Crystal	Space group	Theory	States at the Fermi level [per eV per atom]
SnTe2Se	Cmcm	r²SCAN+rVV10	0.36
Ga2 Zn1 Zr6	P-62m, hexagonal	r2SCAN	1.07